First-principles data

With DFT (PBEsol), we obtain for Mo5WFe2S8 (P1) a density of electronic states g(E) within roughly 0.4 eV on either side of the Fermi level of 0.491 states/eV per atom, a spin polarization around the Fermi energy of -19.49 %, a maximum local spin moment of 2.832 μB and an enthalpy of mixing ΔH_mix from the P-1 end members Mo3FeS4 and W3FeS4 of -2.883 meV per atom.
Calculations on Au substituting for Si in Hf3Si2 (P4/mbm) (1 in 12) with DFT (PBEsol) yield a density of electronic states g(E) within roughly 0.4 eV on either side of the Fermi level of 0.693 states/eV per atom.
Calculations on Cu-site Ni in Au5BiCu (P4/mmm) (substitution level 1/4) with hybrid DFT (HSE06) yield a density of electronic states g(E) within roughly 0.4 eV on either side of the Fermi level of 0.305 states/eV per atom.
Calculations on Mn substituting for Mg (4-fold site) in Mg9Si5 (P63/m) (1 in 18) with optPBE-vdW yield a density of electronic states g(E) within roughly 0.4 eV on either side of the Fermi level of 0.189 states/eV per atom, a spin polarization around the Fermi energy of -20.79 %, a net μ_spin per cell of 4.721 μB and a maximum local spin moment of 3.622 μB.
With DFT (r2SCAN), we obtain for CrMn2Si (P4/mmm) (remark: doubtful: a missing or small moment may come from starting with too little spin, or none) a density of electronic states g(E) within roughly 0.4 eV on either side of the Fermi level of 0.613 states/eV per atom.
Calculations on Hf2TiGe2 (P4/mbm) with vdW-DF3-opt1 yield a density of electronic states g(E) within roughly 0.4 eV on either side of the Fermi level of 0.788 states/eV per atom.
Calculations on Al-site Ge (next to 6 Al, 4 Cu and 4 Rh) in Al3Cu2Rh (P4/mmm) (substitution level 1/12) with r2SCAN-L yield a density of electronic states g(E) within roughly 0.4 eV on either side of the Fermi level of 0.344 states/eV per atom.
Calculations on Ga substituting for In in Nb3In (P4/mmm) (1 in 8) with SOGGA11 yield a density of electronic states g(E) within roughly 0.4 eV on either side of the Fermi level of 0.649 states/eV per atom.
With DFT (PBEsol), we obtain for InTi8 (I4/mmm) a density of electronic states g(E) within roughly 0.4 eV on either side of the Fermi level of 1.304 states/eV per atom.
With DFT (r2SCAN), we obtain for a neutral missing La atom (13-fold site) in La3OZn (Imma) (30-atom host supercell) (remark: doubtful: a label or description may not fit the structure that was computed) a density of electronic states g(E) within roughly 0.4 eV on either side of the Fermi level of 0.733 states/eV per atom.
With vdW-DF3-opt2, we obtain for Ag substituting for Sn in IrSn2 (Fm-3m) (1 in 16) a density of electronic states g(E) within roughly 0.4 eV on either side of the Fermi level of 0.486 states/eV per atom.
Calculations on Mo3S7TeZr (P3m1) with r2SCAN+D3(BJ) yield a density of electronic states g(E) within roughly 0.4 eV on either side of the Fermi level of 0.171 states/eV per atom.
With DFT (r2SCAN), we obtain for AlGa4PSb4 (R3m) a density of electronic states g(E) within roughly 0.4 eV on either side of the Fermi level of 0.039 states/eV per atom.
With HISS, we obtain for Se-site N in 2H-niobium(IV) selenide (P63/mmc) (substitution level 1/16) (remark: doubtful: the cells may differ in a second way, such as a distortion that only some of them made, so their differences needn't come from the stated change) a density of electronic states g(E) within roughly 0.4 eV on either side of the Fermi level of 0.515 states/eV per atom.
With TPSS, we obtain for Zn substituting for Al in B2 NiAl (Pm-3m) (6.25% Zn) a density of electronic states g(E) within roughly 0.4 eV on either side of the Fermi level of 0.450 states/eV per atom.
Calculations on La-site Ca (12-fold site) in BiCu2La5 (I4/mcm) (substitution level 1/20) with DFT (PBEsol) (remark: doubtful: the cells may differ in a second way, such as a distortion that only some of them made, so their differences needn't come from the stated change) yield a density of electronic states g(E) within roughly 0.4 eV on either side of the Fermi level of 1.186 states/eV per atom.
Calculations on Sr-site Sc in K2NiF4-type SRO214 (substitution level 1/10) with r2SCAN+rVV10 yield a density of electronic states g(E) within roughly 0.4 eV on either side of the Fermi level of 0.470 states/eV per atom.
With DFT-LDA, we obtain for NbO4Ti (I41md) a density of electronic states g(E) within roughly 0.4 eV on either side of the Fermi level of 0.572 states/eV per atom.
Calculations on vanadium-site Ta (site 3 of 4) in C3Nb2SiV2 (P3m1) (Ta doping level: 8.33%) with DFT (r2SCAN) yield a density of electronic states g(E) within roughly 0.4 eV on either side of the Fermi level of 0.518 states/eV per atom.
Calculations on Pd substituting for Pt (6-fold site) in La3Pt4Ga4 (C2/m) (1 in 12) with DFT (r2SCAN) yield a density of electronic states g(E) within roughly 0.4 eV on either side of the Fermi level of 0.470 states/eV per atom.
Calculations on a neutral Au interstitial in Ti3AuC (Pm-3m) (40-atom cell) with DFT-LDA yield a density of electronic states g(E) within roughly 0.4 eV on either side of the Fermi level of 0.788 states/eV per atom.
Calculations on Ir-site Sn in Cr3Ir (Pm-3n) (Sn doping level: 12.5%) with optB88-vdW yield a density of electronic states g(E) within roughly 0.4 eV on either side of the Fermi level of 1.310 states/eV per atom.
Calculations on Ag11CdSr12Y6 (Amm2) with hybrid DFT (HSE06) yield a density of electronic states g(E) within roughly 0.4 eV on either side of the Fermi level of 0.710 states/eV per atom.
With DFT (r2SCAN), we obtain for Zn-site Cd in RuZn4 (I4/m) (substitution level 1/20) a density of electronic states g(E) within roughly 0.4 eV on either side of the Fermi level of 0.341 states/eV per atom.
With DFT (PBEsol), we obtain for a substitutional vanadium impurity in alpha-cobalt metal (P63/mmc) (substitution level 1/36) (remark: doubtful) a density of electronic states g(E) within roughly 0.4 eV on either side of the Fermi level of 1.003 states/eV per atom, a spin polarization around the Fermi energy of -41.62 %, a net μ_spin per cell of 51.94 μB and a maximum local spin moment of 1.661 μB.
Calculations on Ir2VZn (P4/mmm) with HSE12 yield a density of electronic states g(E) within roughly 0.4 eV on either side of the Fermi level of 0.391 states/eV per atom.
Calculations on AgO2Sr (P4/mmm) with optB88-vdW yield a density of electronic states g(E) within roughly 0.4 eV on either side of the Fermi level of 0.166 states/eV per atom.
Calculations on N-site P in InN2Zr3 (P63/mmc) (substitution level 1/12) with v2-sregTM yield a density of electronic states g(E) within roughly 0.4 eV on either side of the Fermi level of 0.463 states/eV per atom.
Calculations on a neutral Sn vacancy (site 3 of 3) in Sr2Pd3InSn4 (P-4m2) (30-atom cell) with hybrid DFT (HSE06) yield a density of electronic states g(E) within roughly 0.4 eV on either side of the Fermi level of 0.402 states/eV per atom.
With optB88-vdW, we obtain for Al6Cu3Rh (P3m1) a density of electronic states g(E) within roughly 0.4 eV on either side of the Fermi level of 0.193 states/eV per atom.
Calculations on W-site Nb (site 1 of 3) in Rh5W3 (Amm2) (substitution level 1/12) with r2SCAN+SOC yield a density of electronic states g(E) within roughly 0.4 eV on either side of the Fermi level of 0.732 states/eV per atom.
Calculations on Si-site Bi (site 1 of 3) in Co6HfSi6Zr2 (I4/mmm) (Bi doping level: 4.17%) with hybrid DFT (HSE06) yield a density of electronic states g(E) within roughly 0.4 eV on either side of the Fermi level of 0.306 states/eV per atom.